First-principles data

amorphous SiO₂ surface with an OH density of 4.1 nm⁻², reaction O-H* + MoCl5 → O-MoCl4* + HCl at a full inhibitor layer of ethanol (bound by EtOH + OH* → C2H5O* + H2O; 3.4 per nm²), less one molecule per cell,, 1.45 nm² surface unit cell, gas-phase pressure of 10 Pa; transition-state theory on optB88-vdW//r2SCAN+rVV10 (remark: not checked against measurements; from a constrained structure, not a true saddle; one patch of a glass that a learned potential made; the slab has a lower form; with estimated vibrations); log10 of the net turnover frequency in s⁻¹ at 250 °C, neglecting competing reactions 3.5; log10 of the net turnover frequency in s⁻¹ at 400 °C, neglecting competing reactions 2.7; log10 of the net turnover frequency in s⁻¹ at 550 °C, neglecting competing reactions 2.1